First-principles data

NiO(100)/RuP2(101) | r2SCAN+rVV10 with HSE06 band edges | Ev(NiO) - Ev(RuP2) -1.31 eV | Ec(NiO) - Ec(RuP2) 2.28 eV
P21/c LaVO4(001) on C2/m HgCdO2(100) | r2SCAN+rVV10 with HSE06 band edges | Ev(LaVO4) - Ev(HgCdO2) -1.44 eV | Ec(LaVO4) - Ec(HgCdO2) 1.83 eV
cubic CuI(100)/GaSb(100), fit 2 | r2SCAN+rVV10 (remark: not checked against measurements) | Ev(CuI) - Ev(GaSb) 0.23 eV | Ec(CuI) - Ec(GaSb) 1.47 eV
MgTe(10-10)/RaF2(111) | r2SCAN+rVV10 with HSE06 band edges | Ev(MgTe) - Ev(RaF2) 3.57 eV | Ec(MgTe) - Ec(RaF2) -1.12 eV
BaCu2S2(100)/Mg2NF(100) | r2SCAN+rVV10 with HSE06 band edges | Ev(BaCu2S2) - Ev(Mg2NF) 1.04 eV | Ec(BaCu2S2) - Ec(Mg2NF) -0.60 eV
Sr2Ge(100)/InSe(0001) (P63/mmc) | r2SCAN+rVV10 with HSE06 band edges | Ev(Sr2Ge) - Ev(InSe) 1.36 eV | Ec(Sr2Ge) - Ec(InSe) 1.02 eV
F-43m DyNiSb(110) on Pnma YScO3(100) | r2SCAN+rVV10 with HSE06 band edges (remark: 4f levels left out) | Ev(DyNiSb) - Ev(YScO3) 3.77 eV | Ec(DyNiSb) - Ec(YScO3) -2.10 eV
GdScO3(001)/MgAl2O4(110) | r2SCAN+rVV10 with HSE06 band edges (remark: 4f levels left out) | Ev(GdScO3) - Ev(MgAl2O4) 0.50 eV | Ec(GdScO3) - Ec(MgAl2O4) -0.49 eV